r2SCAN+rVV10 predicts that the Pt(111) surface carrying 11.2 adsorbed chlorine atoms per nm², with no termination before adsorption (lateral cell area of 0.80 nm²) (remark: a rebuilt layer, which a real surface needn't reach; from a provisional projection; r2SCAN+rVV10's magnetism here may be an artefact) has an average ICOHP of the Cl-Pt bonds for added Cl coordinated to 2 Pt of -2.43 eV and a mean ICOBI per Cl–Pt bond, added Cl with 2 Pt neighbors of 0.36.